We ran r2SCAN+rVV10 with HSE06 band edges on Ho on Sr's site in Sr4Se3S (space group P4/mmm) (site 1a at 0 0 0) (remark: further charges may be stable) and found that its N_unpaired (excluding 4f, q = +1) is 0.00 and its N_unpaired (excluding 4f, q = 0) is 1.
We ran r2SCAN with HSE06 band edges on a Mo antisite on the Sm site in β-RbSmMo2O8 and found that its N_unpaired (excluding 4f, q = +3) is 0.00, its N_unpaired (excluding 4f, q = +2) is 1, its N_unpaired (excluding 4f, q = +1) is 2, its N_unpaired (excluding 4f, q = 0) is 3 and its N_unpaired (excluding 4f, q = -1) is 2.
We ran r2SCAN with HSE06 band edges on a Ho substitutional on Zn in Mg2ZnSeS2 (space group Cmc2_1) (remark: further charges may be stable) and found that its N_unpaired (excluding 4f, q = +1) is 0.00 and its N_unpaired (excluding 4f, q = 0) is 1.
We ran r2SCAN with HSE06 band edges on a Nd substitutional on Ag in BaAgSeF (space group P4/nmm) and found that its N_unpaired (excluding 4f, q = +2) is 0.00, its N_unpaired (excluding 4f, q = +1) is 1 and its N_unpaired (excluding 4f, q = 0) is 0.00.
We ran r2SCAN with HSE06 band edges on a vacancy on the Tm sublattice in Ba2TmNbO6 (space group Fm-3m) and found that its N_unpaired (excluding 4f, q = +3) is 0.00, its N_unpaired (excluding 4f, q = +2) is 1, its N_unpaired (excluding 4f, q = +1) is 0.00 and its N_unpaired (excluding 4f, q = -3) is 0.00.
When Zr on Er's site in TbErAg2Se4 (space group Cmm2) is calculated with r2SCAN with HSE06 band edges (remark: further charges may be stable), the N_unpaired (excluding 4f, q = +1) is 0.00 and the N_unpaired (excluding 4f, q = 0) is 1.
We ran r2SCAN+rVV10 with HSE06 band edges on Dy on Ag's site in BaAg2SnSeS3 (space group P1) (site 1a at 0.39 0.36 1.0) and found that its N_unpaired (excluding 4f, q = +2) is 0.00, its N_unpaired (excluding 4f, q = +1) is 1 and its N_unpaired (excluding 4f, q = 0) is 0.00.
When a Gd substitutional on Ca in gamma-tricalcium phosphate (site 3a at 0 0 0) is calculated with r2SCAN with HSE06 band edges (remark: further charges may be stable), the N_unpaired (excluding 4f, q = +1) is 0.00 and the N_unpaired (excluding 4f, q = 0) is 1.
When a Tm substitutional on Mg in MgBeS2 (space group I-42d) is calculated with r2SCAN with HSE06 band edges (remark: further charges may be stable), the N_unpaired (excluding 4f, q = +1) is 0.00 and the N_unpaired (excluding 4f, q = 0) is 1.
When a Pm substitutional on K in KHfS2F (space group P2_1/m) is calculated with r2SCAN with HSE06 band edges (remark: further charges may be stable), the N_unpaired (excluding 4f, q = +2) is 0.00 and the N_unpaired (excluding 4f, q = +1) is 1.
We ran r2SCAN with HSE06 band edges on a Gd substitutional on Cu in wurtzite-stannite Cu2MgSiSe4 and found that its N_unpaired (excluding 4f, q = +2) is 0.00, its N_unpaired (excluding 4f, q = +1) is 1, its N_unpaired (excluding 4f, q = 0) is 0.00 and its N_unpaired (excluding 4f, q = -2) is 0.00.
When a Nd interstitial in TlNdS2 (space group R-3m) is calculated with r2SCAN+rVV10 with HSE06 band edges, the N_unpaired (excluding 4f, q = +3) is 0.00, the N_unpaired (excluding 4f, q = +2) is 1, the N_unpaired (excluding 4f, q = 0) is 1, the N_unpaired (excluding 4f, q = -1) is 0.00 and the N_unpaired (excluding 4f, q = -2) is 1.